polar orthorhombic (Pca21) HfO2 with C on 3.12% of the cation sites, stress-free, one quasi-random Hf31CO64 cell, uniform polarization reversal through the tetragonal structure | HSE06 on r²SCAN+rVV10 geometries (remark: not checked against measurements; the tetragonal structure is distorted) | switching barrier: 99.0 meV per formula unit
Pb-doped polar orthorhombic HfO$_2$ (Pca2₁) with Pb on 6.25% of cation sites and charge-compensating vacancies on 3.12% of O sites, stress-free, one quasi-random Hf30Pb2O62 cell, uniform polarization reversal with the polar and spacer layers swapping roles | GGA-PBEsol (remark: not checked against measurements) | switching barrier: 77.0 meV per formula unit | energy of the reversed state relative to the start, with the dopants left in place: 55.1 meV per formula unit | spontaneous polarization (half the charge switched along c): 47.6 μC/cm²
polar orthorhombic (Pca21) ZrO2 with Ge on 6.25% of the cation sites, (001) film at +2% biaxial strain, one quasi-random Zr30Ge2O64 cell, uniform polarization reversal with the polar and spacer layers swapping roles | r²SCAN+rVV10 (remark: not checked against measurements; the path passes a structure below both polar states) | switching barrier: 2.0 meV per formula unit
wurtzite AlN doped with 50% Ga on the cation sites, stress-free, one quasi-random Al24Ga24N48 cell, uniform polarization reversal through the layered hexagonal structure | r²SCAN (remark: not checked against measurements) | switching barrier: 403.4 meV per formula unit | energy of the reversed state relative to the start, with the dopants left in place: 0.0 meV per formula unit